DFT results

r²SCAN+rVV10 gives the reaction O-AlMe2* + AcOH → O-AlMe(OAc)* + CH4 (co-reactant's ligand exchange; following O-H* + AlMe3 → O-AlMe2* + CH4; the grafted Al is bonded to one O and one OH of the surface) on α-cristobalite SiO2(101) with 4.9 single silanols per nm² (1.63 nm² cell) (remark: not checked against measurements; includes a rearrangement of the surface) an adsorption energy E_ads of the reactant (negative = exothermic) of -1.02 eV.